Simulation summary

| compound | symmetry | case | theory | result |
|---|---|---|---|---|
| β-Ga<sub>2</sub>O<sub>3</sub> | C2/m | +1.2% biaxial strain parallel to (001) | DFT-PBEsol | longest center-to-vertex distance in the O coordination polyhedron 2.093 angstrom; strain perpendicular to the (001) plane -0.754 % |
| Zn2SO4 | P2/c | -0.75% biaxial strain in the (001) plane | PBE+D3(BJ) | longest center-to-vertex distance in the O coordination polyhedron 1.508 angstrom; strain perpendicular to the (001) plane 0.790 % |
| HfO<sub>2</sub> | C2/m | -0.8% biaxial strain parallel to (100) | DFT (r2SCAN) | longest center-to-vertex distance in the O coordination polyhedron 2.212 angstrom; strain perpendicular to the (100) plane 0.820 % |
| NaSrTa2O6 | Cmmm | +2% biaxial strain in the (001) plane | DFT (LDA) | longest center-to-vertex distance in the O coordination polyhedron 2.005 angstrom; strain perpendicular to the (001) plane -0.868 % |
| HfTiO<sub>4</sub> | Pc | under uniaxial strain of -0.5% in the [100] direction | DFT-PBE | longest center-to-vertex distance in the O coordination polyhedron 2.181 angstrom; average lateral strain 0.153 % |
| orthorhombic LaScO<sub>3</sub> | - | under uniaxial strain of +1.5% in the [100] direction | DFT-PBEsol | longest center-to-vertex distance in the O coordination polyhedron 2.505 angstrom; average lateral strain -0.435 % |
| YLuSi<sub>2</sub>O<sub>7</sub> | C2 | +0.8% biaxial strain parallel to (001) | DFT-PBE | longest center-to-vertex distance in the O coordination polyhedron 1.651 angstrom; strain perpendicular to the (001) plane -0.876 % |
| TaNbO<sub>5</sub> | P2<sub>1</sub>/m | under uniaxial strain of -2.4% in the [010] direction | DFT-PBE | longest center-to-vertex distance in the O coordination polyhedron 2.193 angstrom; average lateral strain 0.468 % |
| Ta<sub>2</sub>O<sub>5</sub> | Pbam | -3% biaxial strain parallel to (001) | DFT-PBEsol | longest center-to-vertex distance in the O coordination polyhedron 2.020 angstrom; strain perpendicular to the (001) plane -0.711 % |
| GaAlO3 | Cm | -1% biaxial strain in the (010) plane | DFT-PBE | longest center-to-vertex distance in the O coordination polyhedron 2.108 angstrom; strain perpendicular to the (010) plane 0.542 % |
| Ge<sub>2</sub>N<sub>2</sub>O | Cmc2<sub>1</sub> | +1.2% biaxial strain parallel to (100) | DFT-PBE | longest center-to-vertex distance in the O coordination polyhedron 1.793 angstrom; strain perpendicular to the (100) plane -0.540 % |
| M'-YTaO<sub>4</sub> | P2/c | under uniaxial strain of +2% in the [010] direction | DFT-PBE | longest center-to-vertex distance in the O coordination polyhedron 2.002 angstrom; average lateral strain -0.339 % |
| HfZr<sub>3</sub>O<sub>8</sub> | Amm2 | - | DFT (r2SCAN) | longest center-to-vertex distance in the O coordination polyhedron 2.620 angstrom |
| GeSiO<sub>4</sub> | Pc | under uniaxial strain of +1.5% in the [010] direction | DFT-PBEsol | longest center-to-vertex distance in the O coordination polyhedron 1.756 angstrom; average lateral strain -0.134 % |
| Nb<sub>2</sub>O<sub>5</sub> | Pmmn | +0.75% biaxial strain parallel to (010) | DFT (r2SCAN) | longest center-to-vertex distance in the O coordination polyhedron 2.192 angstrom; strain perpendicular to the (010) plane -0.606 % |
| BaTiO<sub>3</sub> | Amm2 | +1% biaxial strain parallel to (001) | DFT-PBE | longest center-to-vertex distance in the O coordination polyhedron 2.025 angstrom; strain perpendicular to the (001) plane -0.462 % |